First-principles data

* Ge(111) surface with each topmost Ge atom bonded to one H atom, etch step (*Ge)3GeH + HCl(g) → (*Ge)2GeHCl + *GeH (HCl breaking the Ge-Ge back bond), 1.25 nm² cell: r2SCAN+rVV10 length of the new Ge-Cl bond in the product 2.20 Å, length of the new Ge-H bond in the product 1.53 Å
* Si0.5Ge0.5(100)-(2×1) surface, each dimer atom capped by one Cl, etch step (*Ge)2GeCl2 + Cl2(g) → (*Ge)GeCl3 + *GeCl (Cl2 breaking the Ge-Ge back bond; once the site has reacted with 1 Cl2), at a site where one Ge atom starts bonded to Cl at 2.14, Cl at 2.25, Ge at 2.43, Ge at 2.53 Å, 1.22 nm² cell: r2SCAN+rVV10 (remark: includes the strain of a crowded layer; one random arrangement of the alloy) length of the new Ge-Cl bond in the product (shorter of two) 2.17 Å, length of the new Ge-Cl bond in the product (longer of two) 2.24 Å